Computed values

* α-CaB2H8 (0 1 1) surface (Fddd), outermost layer H, subsurface B, 3 H and Ca, from the bulk band edges: hybrid DFT (HSE06) E_vac − E_VBM 8.9 eV
* MnBi2Se4 (3 1 -2) surface (C2/m), outermost layer Se, subsurface Bi, from the bulk band edges: hybrid DFT (HSE06) E_vac − E_VBM 5.1 eV
* CoSn(BO3)2 (R-3), (10-14) surface, ending in 2 O over CoSnB2O2, from the bulk band edges: r2SCAN+U E_vac − E_VBM 7.4 eV
* SnNa4O4 (0 1 1) surface (P-1), outermost layer Na, subsurface NaO, from the bulk band edges: hybrid DFT (HSE06) E_vac − E_VBM 5.5 eV
* SnBi4Te7 (0001) surface (P-3m1), outermost layer Te, subsurface Bi, Te and Sn, from the bulk band edges: hybrid DFT (HSE06) E_vac − E_VBM 5.2 eV
* BaGa2O3S (Imm2), (110) surface, ending in O over O and BaGa2, from the bulk band edges: DFT (r2SCAN) E_vac − E_VBM 6.7 eV
* MgHgS2 (Cm), (10-1) surface, ending in S over MgHgS, from the bulk band edges: DFT (r2SCAN) E_vac − E_VBM 6.3 eV
* Pt2CuCa7O12 (0 0 1) surface (C2), outermost layer O, subsurface 2 Ca, from the bulk band edges: DFT (r2SCAN) E_vac − E_VBM 3.6 eV
* VGaO4 (1 0 0) surface (I-4), outermost layer O, subsurface O and GaV, from the bulk band edges: DFT (r2SCAN) E_vac − E_VBM 9.0 eV
* Ti2Pt2GaSb (I-42d), (112) surface, ending in GaSb over 2 Pt, from the bulk band edges: DFT (r2SCAN) E_vac − E_VBM 5.1 eV
* BeCu2GeS4 (1 0 1) surface (I-42m), outermost layer half a layer of Be, subsurface S, from the bulk band edges: DFT (r2SCAN) E_vac − E_VBM 5.5 eV
* KBrO4 (0 0 1) surface (Pnma), outermost layer O, subsurface O and K, from the bulk band edges: DFT (r2SCAN) E_vac − E_VBM 8.3 eV